Simulation summary

Formula & Symmetry & Case & observed & Theory & Result \\
\hline
tetragonal Pb2SSe & P4/mmm & - & - & LDA & lattice constant a 4.203 Å; lattice constant c 5.940 Å; density 8.315 g/cm³; mean distance to the nearest neighbour 2.970 Å; shortest distance from Se to its first shell of neighbours 2.970 Å; longest distance from Se to its first shell of neighbours 2.972 Å \\
rhombohedral NbWAl10 & R-3 & uniaxially strained by +2% along [0001] & - & r²SCAN & lattice constant a 4.924 Å; lattice constant c 26.88 Å; density 4.824 g/cm³; mean distance to the nearest neighbour 2.737 Å; shortest distance from Al to its first shell of neighbours 2.726 Å; longest distance from Al to its first shell of neighbours 2.890 Å \\
In5As3Sb2 & I-4m2 & -1.6% biaxial strain in the (001) plane & - & PBEsol & lattice constant a 4.370 Å; lattice constant c 31.72 Å; density 5.716 g/cm³; mean distance to the nearest neighbour 2.688 Å; shortest distance from Sb to its first shell of neighbours 2.777 Å; longest distance from Sb to its first shell of neighbours 2.780 Å \\
rhombohedral CoMnO3 & R-3 & - & a = 4.933, c = 13.71 Å (ilmenite, 298 K) & PBEsol & lattice constant a 4.813 Å; lattice constant c 13.65 Å; density 5.889 g/cm³; mean distance to the nearest neighbour 1.872 Å \\
monoclinic RbK5Cl6 & C2/m & biaxially strained by +2.25% in the (100) plane & - & PBEsol & lattice constant a 7.567 Å; lattice constant b 13.66 Å; lattice constant c 7.888 Å; density 2.144 g/cm³; mean distance to the nearest neighbour 3.132 Å; shortest distance from Cl to its first shell of neighbours 3.107 Å \\
orthorhombic In2GaTe2Se & Immm & uniaxially strained by -1.5% along [010] & - & r²SCAN & lattice constant a 4.217 Å; lattice constant b 6.017 Å; lattice constant c 12.71 Å; density 6.526 g/cm³; mean distance to the nearest neighbour 2.930 Å; shortest distance from Ga to its first shell of neighbours 2.959 Å \\
ZnCdGaAl3O8 & R3m & -0.75% biaxial strain in the (0001) plane & - & PBEsol & lattice constant a 5.798 Å; lattice constant c 14.61 Å; density 5.345 g/cm³; mean distance to the nearest neighbour 1.937 Å; shortest distance from Ga to its first shell of neighbours 1.980 Å; longest distance from Ga to its first shell of neighbours 2.014 Å \\
SnSi4C3Ge2 & R3m & at 6 GPa & - & LDA & lattice constant a 3.393 Å; lattice constant c 43.19 Å; density 4.771 g/cm³; mean distance to the nearest neighbour 1.993 Å; shortest distance from Si to its first shell of neighbours 1.842 Å; longest distance from Si to its first shell of neighbours 2.285 Å \\
Ruddlesden-Popper strontium orthotitanate & I4/mmm & at 6 GPa & Sr2TiO4 (I4/mmm) at ambient pressure: density = 4.7 g/cm³; Sr2TiO4 (K2NiF4 type, I4/mmm) at ambient pressure: a = 3.88, c = 12.6 Å (X-ray diffraction) & r²SCAN & lattice constant a 3.844 Å; lattice constant c 12.45 Å; density 5.184 g/cm³; mean distance to the nearest neighbour 2.083 Å; shortest distance from O to its first shell of neighbours 1.922 Å; longest distance from O to its first shell of neighbours 1.981 Å \\
rhombohedral Li2Cd2NAs & R3m & - & - & PBEsol & lattice constant a 4.133 Å; lattice constant c 19.77 Å; density 5.580 g/cm³; mean distance to the nearest neighbour 2.336 Å; shortest distance from N to its first shell of neighbours 2.090 Å; longest distance from N to its first shell of neighbours 2.485 Å \\
trigonal GaAlN2 & P3m1 & uniaxially strained by +1.5% along [0001] & - & PBE & lattice constant a 3.164 Å; lattice constant c 20.87 Å; density 4.579 g/cm³; mean distance to the nearest neighbour 1.932 Å; shortest distance from Ga to its first shell of neighbours 1.951 Å; longest distance from Ga to its first shell of neighbours 2.002 Å \\
tetragonal CuSnO2 & I4mm & - & - & PBEsol & lattice constant a 3.811 Å; lattice constant c 8.461 Å; density 5.790 g/cm³; mean distance to the nearest neighbour 2.040 Å \\